Simulation summary

[r2SCAN+rVV10] α-cristobalite SiO2(101) with 4.9 single silanols per nm², reaction In-O-H* + SiCl4 → In-O-SiCl3* + HCl (next cycle's ligand exchange; following O-H* + InMe3 → O-InMe2* + CH4 and then O-InMe2* + H2O → O-InMe(OH)* + CH4 and then O-InMe(OH)* + H2O → O-In(OH)2* + CH4; the grafted In is bonded to one O and one OH of the surface), 1.63 nm² cell (remark: not checked against measurements; the starting surface has a lower form): adsorption energy prior to reaction (negative values indicate binding) = -0.51 eV, energy of the separated products relative to the separated reactants for the best site identified = -0.66 eV
[HSE06 on r2SCAN geometries] amorphous gallium-zinc oxide (5:1 Ga:Zn), O atom (bonded to 3 Ga; 3.12 Å from the defect) at an O vacancy (charge +2; the missing O was bonded to 3 Ga; nearest metals Ga at 1.5 Å, Ga at 2.0 Å, Ga at 2.8 Å, Ga at 3.0 Å and Ga at 3.4 Å) (remark: such values missed their lab check; a learned potential made the glass): oxygen-17 quadrupolar coupling C_Q = 6.14 MHz
[rev-vdW-DF2] bilayer of GaSe-type GaInTe2 (Te-Ga-In-Te from the bottom) on GaSe-type GaInTe2 (Te-In-Ga-Te from the bottom) in AbbA BccB stacking, atomic planes listed from the bottom, A/B/C for anions and a/b/c for cations (remark: not checked against measurements): valence band edge referenced to the upper vacuum level = -5.229 eV, conduction-band minimum (CBM) measured from the upper-surface vacuum level = -4.464 eV
[r2SCAN on HSE06 geometries] wurtzite aluminum nitride, Cd substitutional on Al, charge +1, spin 1, about C1 symmetry, nucleus: N with 3 Al at 1.85 to 1.90 Å and 1 Cd at 2.11 Å, 3.47 Å from the atom with the most spin: C_Q(¹⁴N) = 2.73 MHz, Voronoi spin population of the atom = 0.268 electrons
[ωB97M-V//ωB97X-D3(BJ)] the reactant complex of the gas-phase protolysis BCl(OH)2 + H2O → B(OH)3 + HCl, singlet (remark: not checked against measurements): enthalpy change from the free reactants at 298 K = -29.2 kJ/mol
[DD-r2SCAN] polar orthorhombic hafnium oxide in Pca2_1, orthorhombic, defect pair of a N substitutional on O and a Ta substitutional on Hf, lowest-energy configuration for each charge state (remark: not checked against measurements): algebraically smallest eigenvalue of P_ij, the elastic dipole tensor, in the 0 charge state (positive if the crystal expands) = -4.1 eV, P_2 (q = 0), elastic dipole tensor eigenvalue with P_1 ≤ P_2 ≤ P_3 (positive for expansion) = -1.9 eV, maximum eigenvalue of the elastic dipole tensor P_ij for q = 0 (positive = expansive) = -0.9 eV
[DFT-HSE06] 3C-SiC in F-43m, Rh on Si's site, net spin 1 μB at charge 0 and 2 μB at charge -1 (remark: such values missed their lab check): relaxation energy in charge state 0, from the equilibrium geometry of charge state -1 = 0.29 eV, Huang–Rhys factor in charge state 0, starting from the geometry of charge state -1 = 4.2, effective phonon energy ħΩ in charge state 0, along the 0/-1 configuration coordinate = 59 meV, relaxation energy in charge state -1, from the equilibrium geometry of charge state 0 = 0.29 eV, Huang–Rhys factor in charge state -1, starting from the geometry of charge state 0 = 4.2, effective phonon energy ħΩ in charge state -1, along the 0/-1 configuration coordinate = 60 meV
[transition-state theory on r2SCAN+rVV10] single Ni atom adsorbed at the B step edge (triangular microfacet) of Mg(0001) (remark: this method missed its lab check on barriers; the adatom is metastable, as it's lower once it enters or rearranges the surface): k_edge per path for hopping along the step foot (T = 25 °C) = 7e+07 s⁻¹, k_edge per path for hopping along the step foot (T = 100 °C) = 5.8e+08 s⁻¹, k_edge per path for hopping along the step foot (T = 250 °C) = 6.5e+09 s⁻¹, k_edge per path for hopping along the step foot (T = 400 °C) = 2.5e+10 s⁻¹
[r2SCAN+rVV10] amorphous InGaZnO4 with a surface OH density of 6.9 nm⁻², O atom (in C2H7O3Sn; bonded to C and Sn, and to Zn of the surface; accepting an H bond from O) of the adsorbed product of the step O-Sn(OMe)3* + H2O → O-Sn(OH)(OMe)2* + MeOH (earlier: Sn(OMe)4 monomer binds at O-H and loses OMe as MeOH), θ = 0.86 nm⁻² (remark: one small patch, and a learned potential made the glass; the surface is metastable, as it has a lower form; the product may have lower forms): oxygen–carbon bond length = 1.43 Å, oxygen–tin bond length = 2.09 Å, bond length between adsorbate O and surface Zn = 2.12 Å, H···A contact length of the accepted hydrogen bond (D = O) = 2.09 Å, height above the topmost non-hydrogen atom of the adsorbate-free surface = 0.4 Å
[RPBE on rescaled r2SCAN geometries] excess sulfur atom in a-WN, mean over configurations, site fraction ½ on the most stable site, ideal triplet S2 gas reservoir (remark: not checked against measurements; the glass itself settled at a site, which makes this unsure; a most stable site has a host atom moved to another place, and a lower one may have been missed; a learned potential made the glass): log₁₀ P (gas pressure P in bar) at 25 °C = -12.0, log₁₀ P (gas pressure P in bar) at 100 °C = -7.6, log₁₀ P (gas pressure P in bar) at 400 °C = 0.2
[LAK on r2SCAN geometries] amorphous 3:1:1 indium-gallium-zinc oxide, Zn atom (bonded to 4 O at 1.89 to 2.10 Å), quenched structure 5, no defects (remark: such values missed their lab check; a learned potential made the glass; the sign means little, as η is near 1): C_Q (e²qQ/h) of ⁶⁷Zn = 31.5 MHz
[HSE06 on r2SCAN geometries] amorphous indium-zinc oxide (1:1 In:Zn), O atom (neighbours In at 2.07 Å (which has 4 O), In at 2.08 Å (5 O), In at 2.14 Å (6 O), In at 2.43 Å (6 O); 2.52 Å from the defect) at an O vacancy holding two H (charge 0; as two H on metals; the missing O was bonded to 2 In and 2 Zn; nearest metals Zn at 2.0 Å, In at 2.1 Å, Zn at 2.5 Å, In at 2.7 Å and In at 3.4 Å) (remark: such values missed their lab check; a learned potential made the glass; the structure isn't a minimum in HSE06; the sign means little, as η is near 1): oxygen-17 quadrupolar coupling C_Q = -2.06 MHz, electric-field-gradient (EFG) asymmetry η = 0.92
[rev-vdW-DF2] reaction Ru(hfac)2(CO)2(g) + 12 O3(g) + 5 H2(g) → Ru(s) + 6 CO2(g) + 6 CO(g) + 12 O2(g) + 12 HF(g), hfac: hexafluoroacetylacetonate (remark: this method missed its lab check, putting depositions too far uphill): ΔE_elec of reaction = -39.53 eV, ΔG_rxn (200 °C, each gas at 1 bar) = -52.86 eV, ΔG_rxn (300 °C, each gas at 1 bar) = -55.67 eV, ΔG_rxn (400 °C, each gas at 1 bar) = -58.44 eV
[r2SCAN on HSE06 geometries] hexagonal lanthanum oxide in P-3m1, trigonal, Sn substitutional on La, defect charge -2, electron spin 1/2, point symmetry ~C1 (remark: this charge is never the stable one): N↑ − N↓ summed over all La atoms = 0.20 electrons, N↑ − N↓ summed over all O atoms = 0.40 electrons, N↑ − N↓ summed over all Sn atoms = 0.40 electrons
[B2GP-PLYP-D3(BJ)//ωB97X-D3(BJ)] dissociative electron ionisation of an isolated SeH(NiPr2) molecule into SeH⁺, neutral NiPr2 and 2 outgoing electrons (remark: not checked against measurements): 0 K thermochemical threshold energy = 11.64 eV
[RPBE] a single Pb adatom on bare TiN(111), ending in Ti (remark: the same calculation in r2SCAN+rVV10 missed its lab check on barriers; the program warned about an electronic state; the slab's magnetism may be an artefact): E_a for hopping along the fast-diffusion direction = 0.063 eV
[RPBE ΔSCF on r2SCAN+rVV10 geometries] clean Cu(111), C atom (bonded to 3 H and N; one of 6 alike) of intact adsorbed ZrCp(NMe2)3, θ = 0.67 nm⁻² (remark: not checked against measurements): C 1s BE shift (adsorbate-free surface WF added, ref. C bonded to 3 H and N in ZrCp(NMe2)3 gas) = -0.63 eV
[binary-encounter-Bethe (BEB) theory on G0W0 levels//ωB97X-D3(BJ)] gaseous HfCp(NH2), name: amido(cyclopentadienyl)hafnium (remark: not checked against measurements; spin-contaminated): maximum total ionisation cross section by electron impact = 21.5 Å², electron energy E_max at peak ionization cross section = 65 eV
[optB88-vdW//rev-vdW-DF2] Ti(CH3)Cl3* → TiCl3* + CH3* on C54-TiSi2(111) (Si-terminated) with 10.3 Cl/nm² preadsorbed, cell cross-section 1.36 nm^2 (remark: the same calculation in rev-vdW-DF2 missed its lab check on clean surfaces' barriers; the layer has a lower arrangement that the search missed; the surface itself rearranges; counts from the reactant's rearranged layer; may include a further rebuilding of the surface): saddle-point energy with respect to the gaseous reactant = 0.53 eV
[r2SCAN+rVV10//rev-vdW-DF2] SiH3SiH2 adsorbed on the Mo(321) surface precovered with 10.8 × 10^14 F atoms/cm², cell cross-section 1.11 nm^2 (remark: the same calculation in rev-vdW-DF2 missed its lab check on clean surfaces; an adsorbed state may be short-lived): E_f (vs. SiH4(g), H2(g)) = -1.05 eV
[rev-vdW-DF2] SiHCl3 adsorbed on the Ru/Si-terminated (110) facet of RuSi with CsCl-type structure at an Si precoverage of 14.4 per nm², cell cross-section 0.97 nm^2 (remark: this method missed its lab check on clean surfaces; an adsorbed state may be short-lived; it may split as it lands; it binds differently on the clean surface): adsorption energy relative to that on the clean surface (positive = destabilized) = -0.02 eV
[DFT-r2SCAN] beryllium-doped InSb (F-43m) with a dopant concentration of 9.0×10²⁰ atoms/cm³ (6.25% of the indium replaced), neutral dopants in a periodic supercell, lattice constants fixed at the undoped r2SCAN+rVV10 values, without SOC (remark: not checked against measurements): hole Fermi energy E_v − E_F of the undoped host at equal hole density in the rigid-band approximation = 0.307 eV, g(E_F) of the undoped host in the rigid-band model at equal hole concentration = 4.8e+21 per eV per cm³
[r2SCAN on r2SCAN+rVV10 geometries] Zr2Al2O7 glass, one Kr atom, at the minimum-energy site of one simulation cell, centre 1.96 Å from the closest atom of the guest-free glass, closest contact Kr···O = 2.68 Å (remark: not checked against measurements; a learned potential made the glass; bonds of the glass change): solution energy E_sol (gas-phase reference, negative = bound) = 2.22 eV
[PBEsol on HSE06 geometries] bilayer of a-HfO2 on top of a-InGa3Zn2O8, O vacancy (charge 0; 1.1 Å into the amorphous HfO2 from the interface; nearest its centre are Hf at 1.9 Å, Hf at 2.1 Å and Hf at 2.2 Å) in a stack (remark: atoms' shifts narrowly missed their lab check; one small model of the interface): defect-induced initial-state Zn 2p core-level shift for one atom 3.8 Å from the defect center = 0.13 eV, defect-induced initial-state Ga 2p core-level shift for one atom 3.8 Å from the defect center = 0.13 eV